{"formula": "niobium nitride (Nb4N3)", "sg": "No. 139", "case": "gold replacing nitrogen, lowest-energy inequivalent site", "xc": "RPBE on r2SCAN geometries", "remark": "not checked against measurements", "solution energy of Au relative to bulk Au and N₂ [eV]": 7.14}
{"formula": "MoC", "sg": "#187", "case": "W interstitial (Wᵢ)", "xc": "RPBE on r2SCAN geometries", "remark": "not checked against measurements; it pushes an atom of Mo off its site", "dissolution energy of W, referenced to bulk W [eV]": 8.68}
{"formula": "an extra Sr atom in hydrogenated amorphous silicon carbide (SiC:H) with 42% H", "case": "charge +2, Fermi level at mid-gap, mean over cells' lowest sites", "xc": "DD-PBE0 on r2SCAN geometries", "remark": "not checked against measurements; the glass is a bond-switching model", "solution energy relative to a free strontium atom [eV]": -0.71}
{"formula": "TiN", "sg": "#225", "case": "Ti-site Sb (Sb(Ti)), rich limits set by the pure elements or spontaneous vacancies, ignoring other compounds", "xc": "DFT (r2SCAN)", "remark": "not checked against measurements", "solution energy of Sb under Ti-rich conditions, relative to bulk Sb [eV]": 7.54, "solution energy of Sb under N-rich conditions, relative to bulk Sb [eV]": 5.32}
{"formula": "NiSi₂", "sg": "#225", "case": "Ni-site Hf (Hf(Ni)), rich limits set by the pure elements or spontaneous vacancies, ignoring other compounds", "xc": "optB86b-vdW on r2SCAN geometries", "remark": "not checked against measurements", "solution energy of Hf under Ni-rich conditions, relative to bulk Hf [eV]": 3.02, "solution energy of Hf under Si-rich conditions, relative to bulk Hf [eV]": 2.03}
{"formula": "TiB₂", "sg": "#191", "case": "Ti-site Zn (Zn(Ti)), rich limits set by the pure elements or spontaneous vacancies, ignoring other compounds", "xc": "DFT (r2SCAN)", "remark": "not checked against measurements; may not be converged with the cell's size", "solution energy of Zn under Ti-rich conditions, relative to bulk Zn [eV]": 5.01, "solution energy of Zn under B-rich conditions, relative to bulk Zn [eV]": 1.65}
{"formula": "IrSi", "sg": "Pnma", "case": "Cr on Ir's site", "xc": "optB86b-vdW on r2SCAN geometries", "remark": "not checked against measurements", "Cr impurity formation energy, referenced to bulk Cr and bulk Ir [eV]": 1.06}
{"formula": "Ti2AlC", "sg": "P63/mmc", "case": "Ge on Ti's site", "xc": "RPBE on r2SCAN geometries", "remark": "not checked against measurements", "Ge impurity formation energy, referenced to bulk Ge and bulk Ti [eV]": 3.67}
{"formula": "extra Mn atom in porous organosilicate glass (SiCOH) with two methyl groups to three Si", "case": "charge +1, Fermi level at mid-gap, mean over cells' lowest sites", "xc": "r2SCAN+rVV10 on r2SCAN geometries", "remark": "not checked against measurements; the glass is a bond-switching model", "E_sol (ref. bulk Mn) [eV]": 2.24, "solution energy relative to a free manganese atom [eV]": -1.22}
{"formula": "glassy Sc₂O₃", "case": "one triplet O2 molecule, at one cell's lowest site, centred 2.02 Å from the nearest atom of the undisturbed glass, closest contact O to O 2.40 Å", "xc": "r2SCAN on r2SCAN+rVV10 geometries", "remark": "not checked against measurements; a learned potential made the glass; bonds of the glass change; the search can miss sites where the gas takes an electron or reacts", "E_sol (vs. free gas, < 0 if bound) [eV]": 0.97}
{"formula": "IrO₂", "sg": "#136", "case": "Ge interstitial (Geᵢ)", "xc": "optB86b-vdW on r2SCAN geometries", "remark": "not checked against measurements; it pushes an atom of Ir off its site", "dissolution energy of Ge, referenced to bulk Ge [eV]": 3.32}
{"formula": "MoSi₂", "sg": "#139", "case": "B interstitial (Bᵢ), most stable site, B next to 4 Si and 4 Mo, B taken from B2H6 with release of H2", "xc": "PBEsol on rescaled r2SCAN geometries", "remark": "not checked against measurements", "solution energy without ZPE correction [eV]": 2.11, "energy of dissolution (r2SCAN ZPVE included) [eV]": 1.79}
{"formula": "an extra Co atom in amorphous AlN", "case": "charge -1, Fermi level at mid-gap, mean over cells' lowest sites", "xc": "DD-PBE0 on r2SCAN geometries", "remark": "not checked against measurements; a learned potential made the glass", "solution energy relative to a free cobalt atom [eV]": -0.98}
{"formula": "Ru interstitial in a-TeO₂", "case": "charge +1, Fermi level at mid-gap, mean over cells' lowest sites", "xc": "DFT (r2SCAN)", "remark": "not checked against measurements; a learned potential made the glass", "E_sol (ref. bulk Ru) [eV]": 0.93, "solution energy relative to a free ruthenium atom [eV]": -5.34}
{"formula": "NbB₂", "sg": "#191", "case": "B-site Au (Au(B))", "xc": "PBEsol on r2SCAN geometries", "remark": "not checked against measurements", "Au impurity formation energy, referenced to bulk Au and bulk B [eV]": 4.29}
{"formula": "Ta4N5", "sg": "I4/m", "case": "Mn on N's site, the lowest of the inequivalent sites", "xc": "PBEsol on r2SCAN geometries", "remark": "not checked against measurements", "solution energy of Mn relative to bulk Mn and N₂ [eV]": 3.23}